compound	space group	system	method	result
MgNaO₃P	No. 63	-	MACE-MPA-0 (machine-learned potential)	volume 13 Å³ per atom
2H-GeSi	-	+2.4% biaxial strain in the (11-20) plane, other dimensions held	GGA-PBEsol	lowest zone-center optical phonon frequency (negative if imaginary) 71.63 cm^-1